ZrNb2C in Cmmm / GGA-PBEsol / cell volume per atom 15.9 Å³/atom
lithium aluminum niobium oxide (LiAl2NbO6) in R3 / GGA-PBEsol / cell volume per atom 9.5 Å³/atom